Calculated properties

With WC, we obtain for orthorhombic WMoTi2Ge4Si4 in C222 (remark: doubtful: it includes the strain energy of another functional's geometry) an energy of mixing from TiWGe2Si2 and TiMoGe2Si2 in the F222 structure of -0.305 meV/atom.